β-BiPd was studied in DFT-PBE, where its density of states within about 0.4 eV of the Fermi level equals 0.447 states/eV per atom.
ordered Si0.5Sn0.5 [Pmma] was studied in GFN1-xTB (tight binding), where its volume equals 26.9 Å³/atom.
A free-standing 2D crystal of GST124 was studied in PW91, where its ionization energy equals 4.87 eV.
PbHg2ZnTe4 [Aem2] was studied in MACE-MPA-0 (machine-learned potential), where its volume equals 38.2 Å³/atom.
ordered Sn0.125Ge0.875 [R3] (biaxially strained by +1.2% in the (0001) plane) was studied in SCAN, where its density of states within about 0.2 eV of the Fermi level equals 0.243 states/eV per atom.
Within PET-MAD-S 1.6 (machine-learned potential), sodium yttrium fluoride [R-3m] (under uniaxial strain of +0.5% in the [0001] direction) is found to have an energy relative to the unstrained cell of 0.070 meV/atom and a uniaxial stress, positive in tension of 0.320 GPa.
Within DFT-PBEsol, MnPdTe2 [P-3m1] (under uniaxial strain of -1.5% in the [0001] direction) is found to have a net magnetic moment of 0.88 μB/atom.
Within DFT-PBEsol, K2PtC2 [P-3m1] (biaxially strained by +4.5% in the (11-20) plane) is found to have a volume of 24.5 Å³/atom.
CdZn2O3 [Imm2] (biaxially strained by +1.5% in the (100) plane) was studied in PBE+D4, where its volume equals 13.7 Å³/atom.
Within DFT-PBE, TiWNb2Co8 [P3m1] is found to have a net magnetic moment of 0.15 μB/atom.
CaSnO2 [Pmma] was studied in HSE06@PBE, where its theoretical band gap equals 1.36 eV.
GeTiO4 [P63] was studied in rigid-ion Morse (force field) (remark: doubtful), where its volume equals 22.0 Å³/atom.
ordered Sn0.5Ge0.5S0.5Se0.5 [Pmn21] was studied in DFT (LDA), where its formation energy equals -0.36 eV/atom.
NbV2In [Ama2] (-0.75% biaxial strain in the (001) plane) was studied in PET-OMat-S (machine-learned potential), where its energy relative to the unstrained cell equals 1.151 meV/atom and its mean in-plane stress, positive in tension equals -1.457 GPa.
Within PBE+D3(BJ), CdHgSeTe [P3m1] (-3% biaxial strain in the (0001) plane, other dimensions held) is found to have an energy relative to the unstrained cell of 18.50 meV/atom and a mean in-plane stress, positive in tension of -3.257 GPa.
WCu5 [R-3c] was studied in DFT-r2SCAN, where its volume equals 12.4 Å³/atom.